First-principles data

When grain-boundary Ni in fcc Cu, S11 (113)[1-10] symmetric tilt boundary (replacing the most tightly squeezed copper atom, one solute atom for every 0.85 nm²) is calculated with r2SCAN (remark: this method missed its lab check), the energy of the segregated solute minus that of the solute on a substitutional site in bulk Cu is 0.02 eV.